DFT results

According to r2SCAN+rVV10, monoclinic (P21/c) HfO2 with Lu on 18.8% of the cation sites and compensating vacancies on 4.69% of the O sites (stress-free, one quasi-random Hf26Lu6O61 cell) (remark: not checked against measurements) has a Hill bulk modulus of 186 GPa and a Hill shear modulus of 91 GPa. According to r2SCAN+rVV10, vacancy-compensated P42/nmc HfO2 with 12.5 cation% Al and 3.12% of the O sites empty (dopants filling adjacent cation layers in sequence, layer normal along c of the polar phase) (stress-free, Hf28Al4O62 cell) (remark: not checked against measurements; the tetragonal cell is distorted, and is tetragonal only on average) has a Hill bulk modulus of 159 GPa and a Hill shear modulus of 59 GPa.